Crystal & Symmetry & Theory & Arithmetic mean of the Voigt and Reuss shear moduli [GPa] & E_Hill [GPa] & Stiffness matrix element C11 [GPa] & Stiffness matrix element C12 [GPa] & Stiffness matrix element C13 [GPa] & Stiffness matrix element C33 [GPa] \\
\hline
Ba2 F6 Ni1 & P-3m1, no. 164 & PBEsol & 34.55 & 90.56 & 127.5 & 54.11 & 58.42 & 119.8 \\